Simulation summary

[r2SCAN] La2WN3 (Immm, No. 71): density = 8.78 g/cm3, signed distance to the hull of all other phases (positive above) = 54 meV per atom, cohesive energy of the solid = 6.33 eV/atom, DOS(E_F) = 0.38 per eV per atom
[r2SCAN] BiTeSe (C2/m): density = 6.68 g/cm3, signed distance to the hull of all other phases (positive above) = 42 meV per atom, cohesive energy of the solid = 2.64 eV/atom
[r2SCAN] Ra2Mg16In (R3m): density = 3.09 g/cm3, signed distance to the hull of all other phases (positive above) = 19 meV per atom, cohesive energy of the solid = 1.79 eV/atom, DOS(E_F) = 0.47 per eV per atom
[r²SCAN+rVV10] SmPO4 (P6422): density = 4.57 g/cm3, signed distance to the hull of all other phases (positive above) = 56 meV per atom
[r2SCAN] Ba4Au7GaF32 (P1, No. 1): density = 6.10 g/cm3, signed distance to the hull of all other phases (positive above) = 24 meV per atom, cohesive energy of the solid = 3.66 eV/atom
[r2SCAN] GaAlTe3 (Cc, No. 9): density = 4.93 g/cm3, signed distance to the hull of all other phases (positive above) = 7 meV per atom, cohesive energy of the solid = 3.12 eV/atom
[r2SCAN] Rh7Bi4S4 (C2/m): density = 9.69 g/cm3, signed distance to the hull of all other phases (positive above) = 8 meV per atom, cohesive energy of the solid = 4.34 eV/atom, DOS(E_F) = 0.51 per eV per atom
[r2SCAN] Th2Cu2Au (P4/mbm, No. 127): density = 12.17 g/cm3, signed distance to the hull of all other phases (positive above) = 54 meV per atom, cohesive energy of the solid = 4.93 eV/atom, DOS(E_F) = 0.79 per eV per atom
[r2SCAN] NaAc3Pt8 (R3m, No. 160): density = 15.40 g/cm3, signed distance to the hull of all other phases (positive above) = 14 meV per atom, cohesive energy of the solid = 5.76 eV/atom, DOS(E_F) = 0.71 per eV per atom
[r²SCAN+rVV10] OsSbTe (P21/c, No. 14): density = 10.88 g/cm3, signed distance to the hull of all other phases (positive above) = -15 meV per atom, cohesive energy of the solid = 4.77 eV/atom; vs expt.: density = 10.96 g/cm³ (arsenopyrite type, 298 K, X-ray density)
[rev-vdW-DF2] Cs2AuZn2 (P3m1, No. 156): density = 4.93 g/cm3, signed distance to the hull of all other phases (positive above) = 25 meV per atom, DOS(E_F) = 0.56 per eV per atom
[r²SCAN+rVV10] 1T-TiSe2: density = 5.16 g/cm3, signed distance to the hull of all other phases (positive above) = -41 meV per atom, cohesive energy of the solid = 4.73 eV/atom, DOS(E_F) = 0.17 per eV per atom; vs expt.: density = 5.26 g/cm³ (hexagonal), cohesive energy = 4.49 eV per atom (heats of formation)
[r2SCAN] ordered BeTe0.6Se0.4 (I-4m2, No. 119): density = 4.77 g/cm3, signed distance to the hull of all other phases (positive above) = 34 meV per atom, cohesive energy of the solid = 3.71 eV/atom
[r²SCAN+U+rVV10] CrTiNbO6 (P42nm, No. 102): density = 5.00 g/cm3, signed distance to the hull of all other phases (positive above) = 6 meV per atom
[r2SCAN] SrAu11In (C2/m): density = 15.36 g/cm3, signed distance to the hull of all other phases (positive above) = 19 meV per atom, cohesive energy of the solid = 3.44 eV/atom, DOS(E_F) = 0.27 per eV per atom
[r2SCAN] Ta6C5 (C2/m, No. 12): density = 14.50 g/cm3, signed distance to the hull of all other phases (positive above) = 55 meV per atom, cohesive energy of the solid = 8.46 eV/atom, DOS(E_F) = 0.36 per eV per atom